First-principles data

| compound | system | theory | remark | result |
|---|---|---|---|---|
| single Ni atom adsorbed at a close-packed step of W(110) | - | transition-state theory on RPBE with r2SCAN+rVV10's prefactor | the same calculation in r2SCAN+rVV10 missed its lab check on barriers | rate per path of descending the step by a hop (25 °C) 2.1 s⁻¹; rate per path of descending the step by a hop (100 °C) 520 s⁻¹; rate per path of descending the step by a hop (250 °C) 270000 s⁻¹; rate per path of descending the step by a hop (400 °C) 8.8e+06 s⁻¹ |
| amorphous InGaZnO_x (In/Ga/Zn molar ratio 2/1/3) | metal with a share of the trapped electrons at interstitial H (charge -1; with two electrons trapped on metals) | HSE06 on r2SCAN geometries | such values missed their lab check, which had only other elements; a learned potential made the glass; some sites may ionize in a larger cell; some sites aren't minima in HSE06; most sites include a lasting rearrangement of the glass; most sites are probably less stable than at charge +1 | size of the quadrupole coupling C_Q of ¹¹⁵In (mean over the 7 sites where it's bonded to 5 O) 335 MHz |
| second intermediate on the aqueous pathway in which H2O2 keeps its O-O bond while breaking the Si-O bond of the SiF3-OSi(OH)3 cluster representing SiO2 | 3 further explicit waters, etchant at 1 mol/L, associative path; at this point: adduct | ωB97M-V/SMD//B3LYP-D4 | - | Si-O Wiberg bond order (bond to the leaving group) 0.58; intrinsic atomic orbital charge on the central Si 1.94 e; intrinsic atomic orbital charge on the leaving O -1.03 e |
| amorphous InGaZnO_x (In/Ga/Zn molar ratio 1/4/1) | O atom (bonded to 3 Ga and 1 Zn; 3.58 Å from the defect) at interstitial H (charge +1; as a hydroxyl; nearest metals Zn at 2.5 Å, Ga at 2.5 Å, Ga at 2.6 Å, Zn at 2.6 Å and Ga at 2.7 Å) | DFT-r2SCAN | such values missed their lab check; a learned potential made the glass | quadrupole coupling C_Q of ¹⁷O -2.57 MHz; field-gradient asymmetry η 0.88 |
| amorphous In-Ga mixed oxide with a molar In-to-Ga ratio of 2:1 | O atom (bonded to 3 In at 2.09 to 2.22 Å), pristine structure from quench run 8 | LAK on r2SCAN geometries | such values missed their lab check; a learned potential made the glass | quadrupole coupling C_Q of ¹⁷O 5.57 MHz |
| the aqueous cleavage of the Si-N bond of Si(NH2)2(OH)-NHSiH3 (a cluster model of silicon nitride) by OH⁻ | 4 further explicit waters, etchant at 1 mol/L, associative path | LC-ωPBE-D3(BJ)/SMD//B3LYP-D4 | this method missed its lab check; the change with temperature is unreliable; ωB97M-V's Si-N barriers are far below those from measured etch rates | log10 of the Eyring rate per bond in s⁻¹ (80 °C, 1 mol/L of etchant) 3.3 |
| Ga_As centre near the interface of HfO2-capped GaAs(110) | 1.1 Å into the GaAs from interface 1, the upper (110) face of GaAs against HfO2, site bonded to 3 Ga + 1 Hf | DFT-HSE06 | one site in one model; one charge is only metastable; this method missed its lab check | transition level above valence band of GaAs (+2/+1) -0.29 eV; transition level below conduction band of GaAs (+2/+1) 1.54 eV; transition level above valence band of amorphous HfO2 (+2/+1) 3.19 eV; transition level below conduction band of amorphous HfO2 (+2/+1) 2.37 eV; transition level above valence band of GaAs (+1/0) -0.21 eV; transition level below conduction band of GaAs (+1/0) 1.45 eV |
| gas-phase conversion of TiH2F2 to TiH3F via protonolysis by H2 with release of HF | - | PW6B95-D3(BJ)//ωB97X-D3(BJ) | the same calculation in ωB97M-V missed its lab check on transition metals' reaction enthalpies | reaction enthalpy at 298 K 223.3 kJ/mol |